Calculated properties

Q: What does DFT-PBEsol give for Ni5AuPd2 [Cmmm]?
A: The energy relative to the composition-weighted average of Ni3Pd and Au3Pd in their I4/mmm forms is 53.40 meV per atom, the ν (Hill average) is 0.335, the polycrystalline longitudinal sound velocity is 5.142 km s⁻¹, the polycrystalline transverse sound velocity is 2.563 km s⁻¹ and the Debye temperature ΘD from the average sound velocity is 369.8 K.